DFT results

TaNbMoWSe8 [#6] by vdW-DF2 (remark: doubtful: the cells may differ in a second way, such as a distortion that only some of them made, so their differences needn't come from the stated change) -> N(E) within ~0.4 eV of EF 0.386 states/eV per atom
Nb2RhAu2 [#71] by PBEsol -> N(E) within ~0.4 eV of EF 0.706 states/eV per atom
Ba3Ag2Au2In2 [Cm] by PBEsol -> N(E) within ~0.4 eV of EF 0.650 states/eV per atom, energy relative to the composition-weighted average of Ba3Au4In2 and Ba3Ag4In2 in their C2/m forms -3.900 meV atom⁻¹
CrPd8 [#139] by r2SCAN -> N(E) within ~0.4 eV of EF 1.252 states/eV per atom, spin polarization around the Fermi energy 35.83 %, largest atomic spin magnetic moment 2.971 μ_B